Computed values

DD-PBE0 on HSE06 geometries run on wurtzite AlN [P63mc], Ca on Al's site next to Sc on Al's site, charge 0, spin 1/2, about C1 symmetry, nucleus: N with 4 Al at 1.86 to 1.90 Å, 2.79 Å from the atom with the most spin finished: isotropic ¹⁴N hyperfine coupling a = 3.53 MHz, axial ¹⁴N hyperfine coupling b (A∥ = a + 2b) = 3.17 MHz, quadrupole coupling eQVzz/h of ¹⁴N = 0.09 MHz, net spin on the atom (in its Voronoi cell) = 0.055 electrons